Calculated properties

Calculations on AgSc₂PuO₈ in C2/m with r2SCAN yield an electron DOS mass mde of 1.3 m_e, a conduction-band effective DOS at 300 K of 3.6e+19 cm⁻³, a separation between the lowest conduction band and the next one of the same spin of 0.49 eV, a hole eff. mass of 3.0 m_e, a mdh* of 6.3 m_e and a VB effective density of states at 300 K of 3.9e+20 cm⁻³.
With r2SCAN+rVV10, we obtain for CsTl2SF in P21/m an electron DOS mass mde of 1.0 m_e, a conduction-band effective DOS at 300 K of 2.7e+19 cm⁻³, an energy offset of the second conduction band from the first of 0.00 eV, a hole eff. mass of 0.74 m_e, a mdh* of 1.1 m_e and a VB effective density of states at 300 K of 2.9e+19 cm⁻³.
Calculations on SrCrO₃ in P2₁/m with r2SCAN+U yield an electron DOS mass mde of 13 m_e, a conduction-band effective DOS at 300 K of 1.1e+21 cm⁻³, a separation between the lowest conduction band and the next one of the same spin of 0.00 eV, a hole eff. mass of 3.7 m_e, a mdh* of 4.9 m_e and a VB effective density of states at 300 K of 2.7e+20 cm⁻³.
Calculations on Tl₃Nd₂DyS₆ in C2/m with r2SCAN+rVV10 yield an electron DOS mass mde of 3.6 m_e, a conduction-band effective DOS at 300 K of 1.7e+20 cm⁻³, an energy offset of the second conduction band from the first of 0.15 eV, a hole eff. mass of 0.36 m_e, a mdh* of 0.38 m_e and a VB effective density of states at 300 K of 5.9e+18 cm⁻³.
With r2SCAN+rVV10, we obtain for C4H21NO6 in P21/m an electron DOS mass mde of 0.88 m_e, a conduction-band effective DOS at 300 K of 2.1e+19 cm⁻³, an energy offset of the second conduction band from the first of 1.26 eV, a hole eff. mass of 7.5 m_e, a mdh* of 7.1 m_e and a VB effective density of states at 300 K of 4.8e+20 cm⁻³.
With r2SCAN+rVV10, we obtain for Ca₂HgUS₆ in R3 an electron DOS mass mde of 39 m_e, a conduction-band effective DOS at 300 K of 6.2e+21 cm⁻³, an energy offset of the second conduction band from the first of 0.24 eV, a hole eff. mass of 2.4 m_e, a mdh* of 3.3 m_e and a VB effective density of states at 300 K of 1.5e+20 cm⁻³.
Calculations on KCaBO3 in C2/m with r2SCAN yield an electron DOS mass mde of 0.62 m_e, a conduction-band effective DOS at 300 K of 1.2e+19 cm⁻³, an energy offset of the second conduction band from the first of 2.11 eV, a hole eff. mass of 7.4 m_e, a mdh* of 12 m_e and a VB effective density of states at 300 K of 9.9e+20 cm⁻³.
Calculations on Na3FePd2O6 in P-1 with r2SCAN+U yield an electron DOS mass mde of 5.5 m_e, a conduction-band effective DOS at 300 K of 3.2e+20 cm⁻³, a separation between the lowest conduction band and the next one of the same spin of 0.01 eV, a hole eff. mass of 4.1 m_e, a mdh* of 7.6 m_e and a VB effective density of states at 300 K of 5.3e+20 cm⁻³.